{"formula": "MgAl2", "sg": "Cmmm", "case": "neutral B interstitial, 36-atom cell", "xc": "DFT-PBEsol", "D(E) averaged from about 0.4 eV below to about 0.4 eV above EF [states/eV per atom]": 0.385}
{"formula": "InGa2AsSb2", "sg": "P3m1", "case": "Te substituting for Sb (next to 1 Ga and 3 In), 1 in 8", "xc": "DFT (LDA)", "D(E) averaged from about 0.4 eV below to about 0.4 eV above EF [states/eV per atom]": 0.124}
{"formula": "beta-cobalt metal", "case": "neutral interstitial H, 27-atom cell", "xc": "DFT-PBEsol", "D(E) averaged from about 0.4 eV below to about 0.4 eV above EF [states/eV per atom]": 1.137, "electron spin polarization in an energy window around EF [%]": -48.62, "net spin magnetisation per cell [Bohr magnetons]": 41.65, "maximum spin magnetic moment on a single atom [Bohr magnetons]": 1.627}
{"formula": "trigonal PtSeTe", "sg": "P3m1", "case": "substitutional Bi on the Te site, 1 in 9", "xc": "DFT-PBE", "D(E) averaged from about 0.4 eV below to about 0.4 eV above EF [states/eV per atom]": 0.300}
{"formula": "trigonal NbZrHf4N6", "sg": "P3m1", "case": "substitutional Pb on the Hf site (site 1 of 4), 25% Pb", "xc": "DFT-r2SCAN", "D(E) averaged from about 0.4 eV below to about 0.4 eV above EF [states/eV per atom]": 0.276}
{"formula": "tetragonal calcium pernitride", "sg": "I4/mmm", "case": "substitutional Sr on the Ca site, 1 in 8", "xc": "DFT-PBEsol", "D(E) averaged from about 0.4 eV below to about 0.4 eV above EF [states/eV per atom]": 0.451}
{"formula": "rhombohedral MoNbCN", "sg": "R3m", "case": "substitutional W on the Mo site, 1 in 7", "xc": "DFT-PBE", "D(E) averaged from about 0.4 eV below to about 0.4 eV above EF [states/eV per atom]": 0.378}
{"formula": "NiZn", "sg": "C2/m", "xc": "DFT-PBE", "D(E) averaged from about 0.4 eV below to about 0.4 eV above EF [states/eV per atom]": 0.383, "Drude ħω_p (rms average over x, y and z) [eV]": 6.157, "⟨ρλ⟩ (orientational average) [10⁻¹⁶ Ω m²]": 10.05}
{"formula": "A15 PtNb3", "sg": "Pm-3n", "xc": "DFT-PBE", "remark": "doubtful", "D(E) averaged from about 0.4 eV below to about 0.4 eV above EF [states/eV per atom]": 1.036}
{"formula": "orthorhombic WTaCN", "sg": "Pmm2", "xc": "rSCAN", "D(E) averaged from about 0.4 eV below to about 0.4 eV above EF [states/eV per atom]": 0.088}
{"formula": "cubic Hf4C3N", "sg": "Pm-3m", "case": "substitutional Sn on the Hf site (next to 4 C and 2 N), 1 in 16", "xc": "DFT-PBE", "D(E) averaged from about 0.4 eV below to about 0.4 eV above EF [states/eV per atom]": 0.196}
{"formula": "orthorhombic MoWTa2Si8", "sg": "Cmm2", "case": "substitutional Nb on the Ta site (site 1 of 2), 25% Nb", "xc": "DFT-r2SCAN", "D(E) averaged from about 0.4 eV below to about 0.4 eV above EF [states/eV per atom]": 0.231}
{"formula": "cubic PbSnNb6", "sg": "Pm-3", "case": "substitutional Zn on the Sn site, 1 in 4", "xc": "DFT-PBE", "remark": "doubtful: the average over energy may be far from the value at the Fermi level itself, and can even change the other way", "D(E) averaged from about 0.4 eV below to about 0.4 eV above EF [states/eV per atom]": 1.090}
{"formula": "TaMoCo6", "sg": "P-6m2", "xc": "DFT-r2SCAN", "D(E) averaged from about 0.4 eV below to about 0.4 eV above EF [states/eV per atom]": 0.851}
{"formula": "hexagonal Ni3Hf", "sg": "P6_3/mmc", "case": "substitutional Sb on the Hf site, 1 in 6", "xc": "DFT-PBEsol", "D(E) averaged from about 0.4 eV below to about 0.4 eV above EF [states/eV per atom]": 0.519}
{"formula": "FeNiB2", "sg": "Pmn21", "xc": "DFT-r2SCAN", "D(E) averaged from about 0.4 eV below to about 0.4 eV above EF [states/eV per atom]": 0.417}